CHNH2/TiSi(210) (Si termination, lattice parameters b < c < a) was studied in rev-vdW-DF2 (remark: this method missed its lab check), where its formation energy w.r.t. CH4(g) + NH3(g) + H2(g) equals 0.58 eV. Within r2SCAN meta-GGA, one added water molecule (whole or as two hydroxyls) in amorphous In-Ga-Zn oxide (In:Ga:Zn = 5:1:3) (at a site beside a void where it rests at charge 0 as two hydroxyls, with O bonded to In at 2.15 Å, In at 2.31 Å, and O bonded to Zn at 2.25 Å, In at 2.35 Å, In at 2.42 Å, Fermi level at the conduction band minimum, against water vapour) (remark: a learned potential made the glass; not checked against measurements, and a related check on crystals missed; without dispersion; one site in one model; includes a lasting rearrangement of the glass) is found to have a ΔEf (charge 0) of -1.38 eV. Within HSE06 (relaxed in HSE06), oxygen vacancy in amorphous mixed In–Zn oxide, metal ratio In:Zn = 1:2 (mean across sites, EF at CBM, reservoir ½O2) (remark: a learned potential made the glass; not checked against measurements; some of its traps are shallow in r2SCAN, and may ionise in a larger cell) is found to have a ΔEf (charge 0) of 3.15 eV. atomic Al adsorbed on Cu(111) was studied in optB88-vdW//rev-vdW-DF2 (remark: the same calculation in rev-vdW-DF2 missed its lab check), where its formation energy relative to Al(s) equals 0.14 eV. interstitial O in amorphous In-Zn oxide (In:Zn = 1:1) (at a site where it rests at charge 0 as a peroxide ion, with O bonded to Zn at 1.94 Å, In at 2.22 Å, Zn at 2.38 Å, and O bonded to Zn at 1.95 Å, In at 2.28 Å, Zn at 2.47 Å, Fermi level at the conduction band minimum, against ½O2) was studied in r2SCAN meta-GGA (remark: a learned potential made the glass; not checked against measurements, and a related check on crystals missed; one site in one model), where its ΔEf (charge 0) equals 0.86 eV and its ΔEf (charge -2) equals 0.08 eV. interstitial O in loosely packed, low-density amorphous InGaZnO4 (4.75 g/cm³) (mean across sites, EF at CBM, reservoir ½O2) was studied in HSE06 (relaxed in HSE06) (remark: a learned potential made the glass; not checked against measurements, and a related check on crystals missed), where its ΔEf (charge 0) equals 0.86 eV, its ΔEf (charge -1) equals 0.09 eV and its ΔEf (charge -2) equals -1.40 eV. C2H5* on Al/Ni-terminated NiAl(110) precovered with 4.3 CN/nm² (cell cross-section 0.94 nm^2) was studied in optB88-vdW//rev-vdW-DF2 (remark: the same calculation in rev-vdW-DF2 missed its lab check on clean surfaces; the search may have missed a lower arrangement of the layer), where its formation energy with CH4(g) and H2(g) as reference states equals 1.31 eV and its change in adsorption energy relative to the clean surface (positive = weaker binding) equals -0.11 eV. Within RPBE//rev-vdW-DF2, Ru(acac)(CO) adsorbed on Ru(0001) (acac: acetylacetonate) (remark: the same calculation in rev-vdW-DF2 missed its lab check) is found to have a formation energy taking Ru(s), CH4(g), H2O(g) and H2(g) as the reference states of 7.87 eV. Within HISS, interstitial O2 in a-InGaZnO with In:Ga:Zn = 2:1:1 (adjacent to a void, where the 0 charge state is a spin-triplet O2 molecule with one O coordinated to no cation and the other to Zn at 2.49 Å, Fermi energy at the conduction band edge, with respect to gaseous O2) (remark: a learned potential made the glass; not checked against measurements, and a related check on crystals missed; without dispersion; one site in one model; includes a lasting rearrangement of the glass) is found to have a ΔEf (charge -2) of -0.11 eV. Within rev-vdW-DF2, NiI on the mixed nickel/silicon-terminated NiSi (111) surface (remark: this method missed its lab check) is found to have a formation energy referenced to solid Ni and gas-phase HI and H2 of -2.28 eV. Al(CH3CH(CH2)CH3)(acac) adsorbed on Al/Rh-terminated RhAl(110) (acac: acetylacetonate) was studied in optB88-vdW//rev-vdW-DF2 (remark: the same calculation in rev-vdW-DF2 missed its lab check), where its formation energy taking Al(s), CH4(g), H2O(g) and H2(g) as the reference states equals 3.61 eV. missing oxygen atom in amorphous In-Ga-Zn oxide with In, Ga and Zn in the atomic ratio 5:1:6 (mean across sites, EF at CBM, reservoir ½O2) was studied in DD-PBE0 (remark: a learned potential made the glass; not checked against measurements; some of its traps are shallow in r2SCAN, and may ionise in a larger cell), where its ΔEf (charge 0) equals 3.21 eV. Within DD-PBE0, N on O's site in amorphous Ga-Zn oxide (Ga:Zn = 5:1) (at an O site originally bonded to Ga at 1.84 Å, Ga at 1.92 Å, Ga at 1.96 Å, Fermi level at the conduction band minimum, against ½N2 and ½O2) (remark: a learned potential made the glass; not checked against measurements, and a related check on crystals missed; one site in one model) is found to have a ΔEf (charge +1) of 7.23 eV and a ΔEf (charge -1) of 2.90 eV. CH2CH/Mo5Si3(110) (Si-terminated) was studied in RPBE//rev-vdW-DF2 (remark: the same calculation in rev-vdW-DF2 missed its lab check), where its formation energy with CH4(g) and H2(g) as reference states equals 2.36 eV. OSiO on the mixed aluminum/cobalt-terminated CoAl (110) surface was studied in rev-vdW-DF2 (remark: this method missed its lab check), where its formation energy w.r.t. H2O(g) + SiH4(g) + H2(g) equals -2.40 eV. As on Ga's site near the interface of Al2O3 on As-terminated In0.5Ga0.5As(001) (2.2 Å into the In0.5Ga0.5As from interface 2, the lower As-terminated (001) face of In0.5Ga0.5As against Al2O3, at a site bonded to 4 As, Fermi level at the VBM of In0.5Ga0.5As, against grey As and α-Ga) was studied in r2SCAN meta-GGA (remark: one site in one model; not checked against measurements), where its ΔEf, charge state +1 equals 1.29 eV and its ΔEf, charge state 0 equals 1.39 eV. Within RPBE//rev-vdW-DF2, CH3N/θ-CuAl2(001) (Al-terminated) (remark: the same calculation in rev-vdW-DF2 missed its lab check) is found to have a formation energy w.r.t. CH4(g) + NH3(g) + H2(g) of 0.27 eV. Within optB88-vdW//rev-vdW-DF2, IrCl adsorbed on Ir(111) already carrying 16.5 Si adatoms per square nanometre (cell cross-section 1.03 nm^2) (remark: the same calculation in rev-vdW-DF2 missed its lab check on clean surfaces; the surface itself rearranges; the layer rearranges into a lower form than its reference; an adsorbed state may be short-lived; the layer is metastable) is found to have a formation energy referenced to solid Ir and gas-phase HCl and H2 of -1.87 eV and a change in adsorption energy relative to the clean surface (positive = weaker binding) of -1.77 eV. CH3CH2CH2CH adsorbed on Si-terminated HfSi(210) (axes b < c < a) was studied in rev-vdW-DF2 (remark: this method missed its lab check), where its formation energy with CH4(g) and H2(g) as reference states equals 2.06 eV. atomic N adsorbed on Si-terminated tetragonal MoSi2(112) precovered with 9.7 N per nm² (1.24 nm² cell) was studied in RPBE//rev-vdW-DF2 (remark: the same calculation in rev-vdW-DF2 missed its lab check on clean surfaces; the surface itself rearranges; the layer rearranges into a lower form than its reference; the layer has a lower arrangement that the search missed; may include a further rebuilding of the surface), where its formation energy with NH3(g) and H2(g) as reference states equals 0.77 eV and its change in adsorption energy relative to the clean surface (positive = weaker binding) equals 0.49 eV. Within r2SCAN meta-GGA, a substitutional nitrogen impurity (N_O) in amorphous In-Ga-Zn-O of composition In:Ga:Zn = 1:4:1 (O site, d(O–Ga) = 1.83, 1.87 Å and d(O–In) = 2.25 Å in the pristine structure, EF = E_CBM, chemical potentials from ½N2 and ½O2) (remark: a learned potential made the glass; not checked against measurements, and a related check on crystals missed; a single hole may be bound too weakly; one site in one model) is found to have a ΔEf (charge 0) of 4.52 eV. SiH2I adsorbed on Si-terminated PtSi(011) (axes b < a < c) was studied in r2SCAN+rVV10//rev-vdW-DF2 (remark: the same calculation in rev-vdW-DF2 missed its lab check), where its formation energy w.r.t. SiH4(g) + HI(g) + H2(g) equals -1.99 eV. the N-for-O substitution in amorphous In-Ga oxide with 1 In to every 2 Ga (O site with d(O–Ga) = 1.78 Å and d(O–In) = 2.05, 2.12 Å in the defect-free cell, εF at CBM, μ = ½E(N2) and ½E(O2)) was studied in HSE06 (relaxed in HSE06) (remark: a learned potential made the glass; not checked against measurements, and a related check on crystals missed; one site in one model), where its ΔEf (charge 0) equals 4.67 eV and its ΔEf (charge -1) equals 4.24 eV. Within RPBE//rev-vdW-DF2, CH2OH on Rh(111) with 9.9 preadsorbed CO per nm² (cell cross-section 1.01 nm^2) (remark: the same calculation in rev-vdW-DF2 missed its lab check on clean surfaces) is found to have a formation energy w.r.t. CH4(g) + H2O(g) + H2(g) of 2.62 eV and a change in adsorption energy relative to the clean surface (positive = weaker binding) of 0.87 eV.